Calculated properties

Compound, Method, HSE06 ΔE_ads(H) [eV], HSE06 ΔE_ads(S) [eV], Hydrogen adsorption energy minus sulfur adsorption energy with the HSE06 hybrid functional [eV]
MoAlB MAB phase(0 1 0) surface, the study of adsorption in HSE06 (starting from r2SCAN's structures), -0.75, -2.14, 1.39